compound; functional; remark; result
CaSc/a-Al2O3; r2SCAN; a learned potential made the glass; "separated-electrode WF 2.83 eV; unrelaxed work of separation 3.39 J m-2"
ZnPS3/SnS2 bilayer; r2SCAN+rVV10 with HSE06 band edges; this method failed a lab check: barrier for holes; VBM of SnS2 relative to ZnPS3 -0.639 eV
Ar (111) on a Zr3GeO8 (101) substrate, lattice match 3; r2SCAN+rVV10 with HSE06 band edges; -; "VBM of Ar relative to Zr3GeO8 -4.06 eV; CBM of Ar relative to Zr3GeO8 0.631 eV"
InN (10-10) on a MoO3 (100) substrate; r2SCAN+rVV10 with HSE06 band edges; -; "VBM of InN relative to MoO3 2.29 eV; CBM of InN relative to MoO3 -0.233 eV"